At the rev-vdW-DF2 level, Cl8 Sc5 in C2/m, no. 12 (remark: has imaginary modes; open d shells are described poorly without a U) shows a nearest Cl–Sc separation of 2.469 Å and a nearest-neighbor Sc-Sc distance of 3.215 Å. According to rev-vdW-DF2, Cl10 Sc7 in C2/m, no. 12 (remark: has imaginary modes; open d shells are described poorly without a U) has a nearest Cl–Sc separation of 2.430 Å and a nearest-neighbor Sc-Sc distance of 3.109 Å.